DFT results

| compound | symmetry | system | functional | result |
|---|---|---|---|---|
| PtPbAsO6 | P312 | neutral Li interstitial, 27-atom cell, from the pure elements | DFT-r2SCAN | formation energy E_f -3.23 eV |
| Co2AlSi | No. 225 | Ga_Si, 1 in 8 | DFT-r2SCAN | D(E) averaged from about 0.4 eV below to about 0.4 eV above E_F 0.306 states/eV per atom; spin polarisation near the Fermi level 51.71 %; total spin moment m_s of the cell 9.293 Bohr magnetons; highest spin magnetic moment among all atomic sites 0.715 Bohr magnetons |